Computed values

ZrCuGa2 [No. 129] by DFT (PBEsol) → formation energy from the elements -0.40 eV atom⁻¹
TiRuTe [No. 216] by RPA@r2SCAN → formation energy from the elements -0.61 eV atom⁻¹